Calculated properties

Hf₀.₅Zr₀.₅O₂ (polar orthorhombic, No. 29) doped with Ca and Ta on 3.12% and 6.25% of the cation sites respectively, 0 GPa, Zr₁₅Hf₁₄Ta₂CaO₆₄ quasirandom supercell, single configuration by r²SCAN+rVV10 -> cell volume divided by the number of cation sites 33.49 Å^3, d_polar, anion average, referenced to fluorite sites 0.288 angstrom
zincblende Al₀.₆₇Sc₀.₃₃N with 4.17% of the cations replaced by Hf and 4.17% of the anions by C, 0 GPa, Al₃₀Sc₁₆Hf₂C₂N₄₆ quasirandom supercell, single configuration by r²SCAN+rVV10 -> mean Bader charge on Al atoms 2.47 e, mean Bader charge on Sc atoms 1.87 e, mean Bader charge on Hf atoms 2.22 e, mean Bader charge on N atoms -2.24 e, mean Bader charge on C atoms -2.84 e
CH₂CN* on Al/Cu-terminated η2-CuAl(001), Miller indices in the b < c < a setting by r²SCAN+rVV10//rev-vdW-DF2 (remark: the same calculation in rev-vdW-DF2 missed its lab check) -> formation energy E_f with respect to gaseous CH₄, NH₃ and H₂ 2.41 eV
amorphous gallium zinc oxide with an atomic Ga:Zn ratio of 1:5, Ga atom (bonded to 4 O; 3.41 Å from the defect) at interstitial H (charge -1; as H on metal; nearest metals Zn at 1.7 Å, Zn at 1.8 Å, Zn at 2.9 Å, Zn at 3.0 Å and Ga at 3.1 Å) by r2SCAN (remark: such values missed their lab check; a learned potential made the glass; usually not the lowest form at this charge) -> ⁷¹Ga quadrupole coupling constant (C_Q) 16.4 MHz, EFG asymmetry parameter η 0.36